Simulation summary

InZr₄S₈ [F4̄3m] by r²SCAN → mean Bader charge on indium atoms 1.32 e, mean Bader charge on zirconium atoms 2.03 e, mean Bader charge on sulfur atoms -1.18 e
Cu13MoSi3S16 [P-43n] by r²SCAN → EFG Vzz (Mo) 0.00 ×10²¹ V/m², EFG Vzz (Si) 0.17 ×10²¹ V/m², (Vxx − Vyy)/Vzz at the Si site 0.00